compound; symmetry; functional; volume [Å³/atom]
rhombohedral ordered BiSbSe0.5Te2.5; R3m; PBE+D3(BJ); 31.6
monoclinic ordered GeS0.5Se0.5; P21/m; DFT (LDA); 20.5